Crystal & Space group & System & Functional & Remark & E$_{f}$ [eV/atom] & expt. \\
\hline
cubic YOH & F-43m, cubic & - & DFT (r2SCAN) & - & -2.54 & - \\
Pt$_{5}$Ge & C2/m, monoclinic & - & MS-PBEl & doubtful: it includes the strain energy of another functional's geometry & -0.20 & - \\
MgYAu$_{2}$ & P6$_{3}$/mmc, hexagonal & - & DFT (r2SCAN) & - & -0.84 & - \\
Ti$_{4}$MoCo & Cmmm, orthorhombic & - & DFT (PBEsol) & - & -0.17 & - \\
FeCo$_{9}$Ni$_{2}$ & P3m1, trigonal & - & PET-OMat-S (machine-learned potential) & - & 0.00 & - \\
CuS & P63mc & - & PET-MAD-S 1.6 (machine-learned potential) & - & -0.28 & CuS (covellite, P63/mmc): formation enthalpy -0.275 eV/atom (298.15 K) \\
Mg$_{2}$Al & C2/c, monoclinic & - & DFT-LDA & doubtful: it includes the strain energy of another functional's geometry & 0.02 & - \\
Na4CuCl5 & R3m & - & DFT (PBEsol) & - & -1.45 & - \\
Mo$_{2}$SnC & R3m, rhombohedral & - & PET-OMAD-S (machine-learned potential) & - & -0.04 & - \\
AgCuAuSn & Pmmm, orthorhombic & - & DFT (PBEsol) & - & -0.01 & - \\
NbMo$_{2}$S$_{4}$ & C2/m, monoclinic & - & DFT-LDA & doubtful: it includes the strain energy of another functional's geometry & -1.01 & - \\
CrMg$_{6}$ & Fm-3m, cubic & - & AM05 & not the ground state; doubtful: it includes the strain energy of another functional's geometry & 0.33 & - \\
In$_{3}$Ga$_{2}$Sb$_{4}$As & I-4m2, tetragonal & - & DFT (PBEsol) & - & -0.10 & - \\
Hf$_{2}$MnTe$_{4}$ & C2/m, monoclinic & - & SevenNet-l3i5 (machine-learned potential) & - & -0.64 & - \\
Ir3AlCu2 & P4mm & - & BEEF-vdW & - & -0.18 & - \\
Cs$_{2}$La$_{2}$Bi$_{2}$S & I4/mmm, tetragonal & - & hybrid DFT (HSE06) & doubtful: it includes the strain energy of another functional's geometry & -1.22 & - \\
LuSiO & R-3m, rhombohedral & - & DFT (PBEsol) & - & -2.21 & - \\
In$_{2}$Si$_{5}$ & R-3m, rhombohedral & - & MS-PBEl & doubtful: it includes the strain energy of another functional's geometry & 0.49 & - \\
Mg$_{2}$Cd$_{2}$S$_{3}$Te & R3m, rhombohedral & - & DFT (PBEsol) & - & -0.83 & - \\
W3Ta2MoAl2 & Pm & - & DFT (PBEsol) & - & -0.15 & - \\
Ag$_{2}$Al$_{2}$S$_{2}$TeSe & P1, triclinic & P1 order with 58% unlike pairs & PET-OMat-S (machine-learned potential) & - & -0.55 & - \\
La$_{4}$PTe$_{2}$O & P2/m, monoclinic & - & LAK & doubtful: it includes the strain energy of another functional's geometry & -1.98 & - \\
ZnCu$_{7}$ & Fm-3m, cubic & - & rVV10 & - & -0.03 & - \\
Au$_{3}$InSn$_{2}$ & P4mm, tetragonal & - & r²SCAN+rVV10 & - & -0.03 & - \\